- bcc molybdenum, (001) surface plane, 6.3 Å film: GGA-PBE E_surf 3.21 J m-2 [lab value: Mo (bcc, Im-3m): mean surface energy = 2.2 J/m²]
- rhombohedral ordered AlP0.5As0.5 in No. 160, (11-20) surface plane, 11.8 Å film: DFT-LDA (remark: doubtful: it includes the strain energy of another functional's geometry) E_surf 1.03 J m-2
- VWMoSi6 in Fmm2, (100) surface, 4.5 Å film: GGA-PBE (remark: doubtful: it includes the strain energy of another functional's geometry) E_surf 2.12 J m-2
- tetragonal YNi2B2C (yttrium nickel borocarbide) in No. 139, (100) surface plane, 3.5 Å film: GGA-PBEsol E_surf 2.36 J m-2
- tetragonal Bi2O2Se (bismuth oxyselenide) in No. 139, (101) surface plane, 3.7 Å film: DFT-LDA E_surf 0.53 J m-2
- trigonal Cu2GaAlO4 in No. 164, (11-20) surface plane, 4.4 Å film: GGA-PBE (remark: doubtful: it includes the strain energy of another functional's geometry) E_surf 1.12 J m-2
- orthorhombic Zr4CN in No. 65, (100) surface plane, 7.6 Å film: GGA-PBEsol E_surf 2.35 J m-2
- rhombohedral Al2NP in No. 160, (11-20) surface plane, 5.2 Å film: GGA-PBEsol E_surf 0.88 J m-2
- hexagonal Mn3Sn in No. 194, (0001) surface plane, 4.2 Å film: GGA-PBEsol E_surf 1.83 J m-2
- rhombohedral Ti2CN in No. 166, (11-20) surface plane, 6.0 Å film: GGA-PBEsol E_surf 3.48 J m-2
- tetragonal ordered Ba0.1Sr0.1Ca0.8 in No. 83, (110) surface plane, 18.6 Å film: r²SCAN (remark: doubtful: it includes the strain energy of another functional's geometry) E_surf 0.57 J m-2
- TaMo in Cmmm, (010) surface, 13.8 Å film: EAM (force field) E_surf 2.15 J m-2
- ScYO3 in C2/m, (100) surface, 11.6 Å film: SevenNet-l3i5 (machine-learned potential) E_surf 0.84 J m-2
- CuPt-ordered Ga0.5Al0.5As, (11-20) surface plane, 10.2 Å film: r²SCAN (remark: doubtful: it includes the strain energy of another functional's geometry) E_surf 0.79 J m-2
- lithium-intercalated graphite (LiC6), (10-10) surface plane, 14.9 Å film: optB88-vdW (remark: doubtful: it includes the strain energy of another functional's geometry) E_surf 3.92 J m-2
- CaMnO3 in Pnma, (100) surface, 5.3 Å film: DFT-LDA (remark: not the ground state) E_surf 1.43 J m-2
- ScInO3 in R3c, (11-20) surface, 5.4 Å film: r²SCAN E_surf 1.52 J m-2
- rhombohedral MnAsO3 in No. 160, (11-20) surface plane, 5.5 Å film: GGA-PBEsol E_surf 0.65 J m-2
- Ti2SnN3Br in P4/mmm, (110) surface, 10.8 Å film: GGA-PBE (remark: doubtful: it includes the strain energy of another functional's geometry) E_surf -0.57 J m-2
- Ta2GaAl in Pmmm, (110) surface, 7.0 Å film: SevenNet-0 (machine-learned potential) E_surf 1.69 J m-2
- WMo2 in Fmmm, (100) surface, 7.8 Å film: WC (remark: doubtful: it includes the strain energy of another functional's geometry) E_surf 3.97 J m-2
- LiMgPdSn-type RuFeCoSi, (110) surface plane, 4.0 Å film: MACE-MPA-0 (machine-learned potential) E_surf 1.90 J m-2
- orthorhombic HfWO4 in No. 65, (010) surface plane, 6.9 Å film: PET-OMat-S (machine-learned potential) E_surf 0.99 J m-2
- tetragonal Sr2HfRuO6 in No. 87, (100) surface plane, 11.2 Å film: r²SCAN (remark: doubtful: it includes the strain energy of another functional's geometry) E_surf 1.38 J m-2